Computed values

formula & symmetry & case & functional & remark & result \\
\hline
bare (110)-oriented W & - & band of the twist of CH2 bonded to C and S (mixed with the rock of CH3 bonded to C; one mode per cell) at the reacting site after the step EtSH → SEt* + H* (EtSH dissociates at a bond to H), slab model with a cell area of 1.1 nm² & r²SCAN+rVV10 & such values missed their lab check in r2SCAN+rVV10; the product may have lower forms & harmonic wavenumber 1006 cm-1; harmonic wavenumber with D in place of H 747 cm-1 \\
aqueous cleavage of the Si-O bond of Si(CH3)(OH)2-OSiH3 (a cluster model of a low-k organosilicate) by acetic acid & - & associative attack at 1 molar etchant, with 3 more water molecules included explicitly & LC-ωPBE-D3(BJ)/SMD//B3LYP-D4 & this method missed its lab check & Gibbs energy of the reactant complex relative to the separated reactants (25 °C) 13.5 kJ/mol; Gibbs energy of the first transition state relative to the separated reactants (Si-O forms and H transfer, 25 °C) 79.3 kJ/mol; Gibbs energy of the intermediate relative to the separated reactants (adduct, 25 °C) 79.5 kJ/mol; Gibbs energy of the second transition state relative to the separated reactants (Si-O breaks, 25 °C) 86.0 kJ/mol; Gibbs energy of the product complex relative to the separated reactants (25 °C) 47.3 kJ/mol \\
reaction SiH$_{3}$Cl* → SiH$_{3}$* + Cl* on Ni-terminated δ-Ni$_{2}$Si(100) (axes b < a < c) precovered with 2.9 PF$_{3}$ per nm² & - & periodic surface cell of 1.05 square nanometres & RPBE//rev-vdW-DF2 & the barrier may be too high, as the path starts above the reactants' lowest state; the layer rearranges into a higher form than its reference, and a lower one may exist & energy of the transition state relative to the gas-phase reactant 0.11 eV; energy of the transition state less that on the clean surface, both relative to the gas 0.51 eV \\
HfO2 & Pca21 & Al on Hf's site next to N on O's site, charge +1, spin 1/2, on the O site with 3 Hf at a mean 2.10 Å, about C1 symmetry, nucleus: O with 3 Hf at 2.03 to 2.13 Å, 2.59 Å from the atom with the most spin & HSE06 hybrid DFT & the electron may be partly the host's own & principal ¹⁷O hyperfine value (smallest in size) -4.44 MHz; principal ¹⁷O hyperfine value (middle in size) -4.71 MHz; principal ¹⁷O hyperfine value (largest in size) -20.3 MHz; core-polarization part of the isotropic ¹⁷O hyperfine coupling 4.13 MHz \\
Ge4SeS3 & P-1 & O on Se's site, an ordered alloy, with the pure elements as reservoirs & HSE06 hybrid DFT & not checked against measurements & formation energy with Fermi level in mid gap -1.27 eV; most stable charge with Fermi level in mid gap 0.00 e; formation energy with Fermi level at valence band top (charge 0) -1.27 eV \\
ZrN & Fm-3m & under a constant hydrostatic pressure of 4 GPa, in shear on (110) along [1-10], other stresses relaxed, stress and strain counted from the hydrostatic state & r2SCAN meta-GGA & past the first instability in r2SCAN & volume change (at 14% shear strain) 2.9 %; volume change (at 17.5% shear strain) 4.5 %; volume change (at 21% shear strain) 6.2 %; volume change (at 24.5% shear strain) 8.1 % \\
transition state of the gas-phase ligand exchange Ti(N(CH3)2)4 + BCl3 → Ti(N(CH3)2)3Cl + BCl2N(CH3)2 & - & on the singlet potential energy surface & ωB97X-D3(BJ) & - & B-N distance (forming bond) 1.47 Å; B-N Mayer bond order (forming bond) 1.06 \\
bixbyite In$_{2}$O$_{3}$ & - & Co$_{\mathrm{In}}$ defect, charge -1, spin 3/2, on the In site with 6 O at a mean 2.19 Å, about C2 symmetry, nucleus: Co with 6 O at 2.09 to 2.24 Å, part of the defect and with the most spin & r²SCAN on HSE06 geometries & not checked against measurements & quadrupole coupling eQVzz/h of ⁵⁹Co 64.0 MHz \\
Ge(100)-(2×1), with one H on each dimer atom & - & Si atom (in Cl5Si2; bonded to 2 Cl and Si, and to Ge of the surface) of the adsorbed product of the step Ge-H* + Si2Cl6 → Ge-Si(SiCl3)Cl2* + HCl (SiCl3 = trichlorosilyl), coverage 0.78 per nm² & r²SCAN on r²SCAN+rVV10 geometries & the product may have lower forms & Bader charge of Si (ground state) 1.59 e; Bader charge of Si (with the core hole, counting its charge) 0.56 e; adsorbate's gain of Bader electrons with the core hole (which overstates the charge transfer) 0.63 \\
baddeleyite (ZrO$_{2}$) & - & C$_{\mathrm{O}}$-Hf$_{\mathrm{Zr}}$, charge -1, spin 1/2, on the O site with 4 Zr at a mean 2.21 Å, about C1 symmetry, nucleus: O with 2 Zr at 2.05 to 2.06 Å and 1 Hf at 2.16 Å, 2.95 Å from the atom with the most spin & HSE06 hybrid DFT & this charge is never the stable one & principal ¹⁷O hyperfine value (smallest in size) -3.39 MHz; principal ¹⁷O hyperfine value (middle in size) -3.48 MHz; principal ¹⁷O hyperfine value (largest in size) -13.6 MHz; core-polarization part of the isotropic ¹⁷O hyperfine coupling 2.61 MHz \\
decomposition of adsorbed Mo(cyclo[CCHCHCHCHCH]) to an adsorbed molybdenum atom and adsorbed cyclo[CCHCHCHCHCH] on the silicon-terminated (110) surface of Mo$_{5}$Si$_{3}$ & - & - & rev-vdW-DF2 & this method missed its lab check; DFT didn't follow the whole path; the saddle is mainly another motion than the bond's breaking & activation barrier from the adsorbed reactant 2.29 eV \\
tetragonal SrTiO3 & I4/mcm & Co on Ti's site, charge -2, spin 3/2, about Ci symmetry, nucleus: O with 1 Ti at 1.81 Å, 1 Co at 2.05 Å and 4 Sr at 2.70 to 2.79 Å, 2.05 Å from the atom with the most spin, mean of 6 alike & r²SCAN on HSE06 geometries & some of the distortion may be the host's own; in a test radical the isotropic part was over 25% off the all-electron value & isotropic ¹⁷O hyperfine coupling a -17.7 MHz; axial ¹⁷O hyperfine coupling b (A∥ = a + 2b) -2.43 MHz \\
RhCl3(ads) → RhCl2(ads) + Cl(ads) on Si-terminated RhSi(011), MnP structure with axes b < a < c, at an H precoverage of 15.2 nm⁻² & - & supercell area of 1.58 nm² & harmonic transition-state theory on r²SCAN+rVV10//rev-vdW-DF2 & the same calculation in rev-vdW-DF2 missed its lab check on clean surfaces' barriers; the saddle has no imaginary mode on a rigid slab; may be too fast, as any rise to the separated fragments isn't counted & log10 of the reaction probability per collision from the gas (300 °C, if the layer doesn't block it) 0.0 \\
the aqueous oxidation of the Si-Si bond of SiF3-SiH2PH2 (a cluster model of phosphorus-doped silicon) by HO2⁻ & - & 3 further explicit waters, etchant at 1 mol/L, multistep oxidation & ωB97M-V/SMD//B3LYP-D4 & this method missed its lab check & gas-phase electronic part of the Gibbs energy barrier at 25 °C 21.8 kJ/mol; continuum solvation part of the Gibbs energy barrier at 25 °C 22.6 kJ/mol; zero-point part of the Gibbs energy barrier at 25 °C -6.8 kJ/mol; thermal enthalpy part of the Gibbs energy barrier at 25 °C 0.8 kJ/mol; entropic (-TΔS) part of the Gibbs energy barrier at 25 °C -1.7 kJ/mol \\
amorphous mixed oxide of indium, gallium and zinc in the atomic proportions 1:3:6 & - & O atom (neighbours Ga at 1.89 Å (which has 5 O), Zn at 1.95 Å (4 O), Zn at 2.12 Å (4 O), Ga at 2.17 Å (4 O); 2.84 Å from the defect) at an O vacancy with one H 2.4 Å away (charge 0; as H on metal; the missing O was bonded to 1 Ga and 2 Zn; the metals nearest to the vacant site are Zn at 1.6 Å, Ga at 1.8 Å, Ga at 2.7 Å, Zn at 2.9 Å and Zn at 3.4 Å) & LAK on r²SCAN geometries & not checked against measurements; a learned potential made the glass; this form is never the stable one in HSE06 & isotropic ¹⁷O hyperfine coupling -64.1 MHz; principal ¹⁷O hyperfine value (smallest in size) -51.1 MHz; principal ¹⁷O hyperfine value (middle in size) -51.8 MHz; principal ¹⁷O hyperfine value (largest in size) -89.4 MHz \\
OH-terminated amorphous Ta$_{2}$O$_{5}$ (4.7 OH/nm²) & - & reaction O-H* + O-AlMe2* → (O)2AlMe* + CH4 (later ligand exchange; following O-H* + AlMe3 → O-AlMe2* + CH4; the grafted Al is bonded to one O and one OH of the surface), 1.27 nm² simulation cell & HSE06-D3(BJ)//r²SCAN+rVV10 & r2SCAN+rVV10 missed its lab check on barriers; one patch of a glass that a learned potential made & activation barrier 1.04 eV; reverse barrier (from the adsorbed products) 1.26 eV \\